| formula | symmetry | system | method | remark | formation energy [eV/atom] |
|---|---|---|---|---|---|
| IrNi2Sb6 | P-31m, no. 162 | - | r2SCAN+rVV10 | doubtful: it includes the strain energy of another functional's geometry | -0.23 |
| In2Ga2STe3 | R3m, no. 160 | - | DFT-PBEsol | - | -0.28 |
| As3Se4 | R-3m, no. 166 | - | HSE06+D3(BJ) | doubtful: it includes the strain energy of another functional's geometry | 0.02 |
| Pd6AuIn8 | R-3, no. 148 | - | BEEF-vdW | doubtful: it includes the strain energy of another functional's geometry | -0.37 |
| Ti2Co | Fd-3m, no. 227 | - | DFT (r2SCAN) | - | -0.22 |
| Sc6Co3AsP2 | C2, no. 5 | - | r2SCAN+rVV10 | - | -0.92 |
| MgCdI4 | P2/m, no. 10 | ultrathin sheet, 1 layer | SevenNet-0+D3(BJ) (machine-learned potential) | - | -1.08 |
| BaSrPt2Al3 | Cm, no. 8 | - | r2SCAN+SOC | - | -0.84 |
| Zr2PtGa2 | P4/mbm, no. 127 | - | hybrid DFT (HSE06) | doubtful: it includes the strain energy of another functional's geometry | -0.97 |
| SrYCuSe3 | Cmcm, no. 63 | - | hybrid DFT (HSE06) | - | -1.79 |
| Y3Cu4Si3Ge | Imm2, no. 44 | - | DFT-PBEsol | - | -0.70 |
| Mg2Mo3O8 | P63mc | - | DFT (r2SCAN) | doubtful: it includes the strain energy of another functional's geometry | -2.42 |